First-principles data

With r2SCAN+rVV10 with HSE06 band edges, we obtain for F on Te's site in CdZnTe2 (Cm) (site 2a at 0.68 0 0.53, in the growth that favours it most) a defect formation energy E^f for a mid-gap Fermi level of 1.56 eV.
With r2SCAN+rVV10, we obtain for a dilute Mn dopant in ordered InSb0.125As0.875 (No. 216) (remark: it replaces In) an enthalpy of solution at saturation of 0.83 eV, a ΔV on adding the solute of -11.5 Å³ per solute atom and a solute magnetic moment of 4.0 μB.
With DFT-HSE06, we obtain for the vacancy–Be complex (V_B–Be_B) in c-boron nitride (remark: Be_B–v_B can rearrange into a lower defect; shallow levels aren't counted) a q_max (most positive stable charge) of 0 e.
With DFT-r2SCAN, we obtain for the (100) face of AuCd-type MoPt (terminated by MoPt over MoPt) a surface energy of 2.50 J/m2.
With DFT-r2SCAN, we obtain for the (001) face of Ca5Ge3O11 (No. 2) (terminated by 2 O over Ca, a half layer of Ca and Ge, from the bulk band edges) an E_vac − E_CBM of 1.31 eV.
Calculations on the (010) surface of CaPtGe2 (Cmcm) (ending in CaGe2 over 2 Pt) with DFT-r2SCAN yield an outward displacement of the outermost Ge atoms relative to the slab centre of -0.15 Å and an outward displacement of the outermost Ca atoms relative to the slab centre of 0.00 Å.
Calculations on the (001) face of Ho3CrB7 (No. 63) (terminated by B over B and HoCrB) with DFT-r2SCAN yield a work function of 4.27 eV.
Calculations on Si on Ga's site in GaAlN2 (Pmc21) (in the growth that favours it most) with r2SCAN with HSE06 band edges yield a defect formation energy E^f for a mid-gap Fermi level of -0.32 eV.
Calculations on the (110) surface of Tm2Mn3Si5 (P4/mnc) (ending in Tm over Si and Mn and, on the other side, ending in Mn over Si) with DFT-r2SCAN yield a mean surface energy γ of 1.80 J/m2 and a mean tensile surface stress averaged over in-plane directions of 1.3 N/m.
Calculations on a random mixed crystal of CuGaxB1−xS2 (x = 0.75) (No. 122) with DFT-r2SCAN yield a ΔEf of -0.62 eV atom⁻¹.
With DFT-HSE06, we obtain for the (010) surface of Cu2CdGeSe3S (Cm) (ending in CuSe over CdGeSeS, from the bulk band edges) a VBM depth below vacuum of 5.86 eV.
With r2SCAN with HSE06 band edges, we obtain for the N self-interstitial (N_i) in Hf3O3N2 (No. 8) (in the growth that favours it most) a defect formation energy E^f for a mid-gap Fermi level of 3.00 eV.
With DFT-r2SCAN, we obtain for Zr_i migration in wurtzite zinc monoxide (q=+4) (remark: In r2SCAN another form that isn't compact lies up to 0.4 eV below the one that the barrier counts from) a migration energy in the (0 0 1) plane of 1.39 eV and an upper-bound migration barrier for 3D percolation of 1.81 eV.
Calculations on a Cu interstitial defect (Cu_i) in sapphire (aluminium oxide) with DFT-HSE06 (remark: the host may rearrange around Cu_i(-1)) yield a (+/−) charge transition level above the VBM of 7.24 eV and a (+/−) charge transition level below the CBM of 0.87 eV.
With DFT-r2SCAN, we obtain for the (100) face of ordered CoGa0.5Al0.5 (No. 225) (terminated by a half layer of GaAl over 2 Co) a work function of 4.44 eV.
Calculations on an Al-for-Zn substitution (Al_Zn) in ZnBe2S3 (No. 43) with r2SCAN with HSE06 band edges (remark: further charges may be stable) yield a (+/−) charge transition level above the VBM of 3.76 eV and a (+/−) charge transition level below the CBM of 0.34 eV.
Calculations on the S–Al complex (S_O–Al_Hf) in baddeleyite-type hafnium dioxide with DFT-r2SCAN (remark: the host may rearrange around Al_Hf–S_O(+5); Al_Hf–S_O(+5) may not be converged; a level of Al_Hf–S_O may be missing) yield a (5+/3+) charge transition level above the VBM of 0.07 eV.
Calculations on the (0001) face of Bi2GeS4 (No. 166) (terminated by S over Bi, from the bulk band edges) with DFT-HSE06 yield an E_vac − E_CBM of 5.04 eV.
Calculations on a F-for-O substitution (F_O) in triclinic dimagnesium diborate (site 2i at 0.27 0.72 0.51) with r2SCAN with HSE06 band edges yield a free-to-bound emission linewidth at 300 K (hole capture in charge state -1) of 1.13 eV.
With r2SCAN+rVV10, we obtain for the (001) face of Ba3BAsS7 (No. 62) (terminated by a half layer of S over As, from the bulk band edges) a VBM depth below vacuum of 5.86 eV.
Calculations on the (010) face of Zn3Mo2O9 (No. 11) (terminated by a half layer of Zn over 2 O) with DFT-r2SCAN yield a surface energy of 0.52 J/m2.
Calculations on the Sr self-interstitial (Sr_i) in ordered SrSe0.2S0.8 (No. 12) (in the growth that favours it most) with r2SCAN+rVV10 with HSE06 band edges (remark: further charges may be stable) yield an E_form at the VBM (q = +2) of -1.30 eV and an E_form at the VBM (q = 0) of 4.78 eV.
Calculations on antisite Mo on the Sc sublattice (Mo_Sc) in CsScMo2O8 (cesium scandium double molybdate) (No. 164) with r2SCAN with HSE06 band edges (remark: further charges may be stable) yield a number of unpaired electrons per defect of charge +3 of 0.00, a number of unpaired electrons per defect of charge +2 of 1, a number of unpaired electrons per defect of charge +1 of 2 and a number of unpaired electrons per defect of charge 0 of 3.
Calculations on the (103) face of Ca4BiNTe (No. 63) (terminated by Ca4BiNTe over Ca4BiNTe) with r2SCAN+rVV10 yield a height of occupied surface states above the valence-band maximum (VBM) of 0.29 eV, a bulk CBM minus lowest unoccupied surface-state energy of 0.14 eV and a half the trace of the surface stress tensor (tensile positive) of 0.4 N/m.
With r2SCAN+U, we obtain for the (001) face of BaMn2Si2O7 (No. 15) (terminated by MnO over O) an atom-projected moment m of the Mn atoms closest to the surface of 3.81 μB.
Calculations on the (100) face of Bi(TeO3)I (No. 14) (terminated by I over Te, from the bulk band edges) with r2SCAN+rVV10 yield an E_vac − E_CBM of 3.76 eV.
With DFT-HSE06, we obtain for La on Hf's site next to Sr on Hf's site in HfZrO4 (Pc) (an ordered alloy) (remark: the host may rearrange around La_Hf–Sr_Hf(+2); the host may rearrange around La_Hf–Sr_Hf(+1)) a (2+/+) charge transition level above the VBM of 0.46 eV and a (2+/+) charge transition level below the CBM of 5.12 eV.
Calculations on the (20-1) face of Mg2ZrO4 (No. 12) (terminated by O over Mg, from the bulk band edges) with DFT-r2SCAN yield a VBM depth below vacuum of 5.92 eV.
With r2SCAN+U, we obtain for a neutral Ca monovacancy (v_Ca) in CaLaFeVO6 (No. 7) (Ca-rich) a ΔM_tot of 0.0 μB.
With DFT-HSE06, we obtain for the (103) surface of Be2SeS (I-42d) (ending in half a plane of Be over S, from the bulk band edges) an E_vac − E_CBM of 3.18 eV.
Calculations on a Zn-for-In substitution (Zn_In) in In2Se3 (indium sesquiselenide) (No. 9) (site 4a at 0.03 0.26 0.5, in the growth that favours it most) with r2SCAN+rVV10 with HSE06 band edges (remark: further charges may be stable) yield a defect formation energy E^f for a mid-gap Fermi level of 0.62 eV.
Calculations on the (101) face of YbPdAl (No. 62) (terminated by YbPd over Yb) with DFT-r2SCAN yield a work function of 2.97 eV.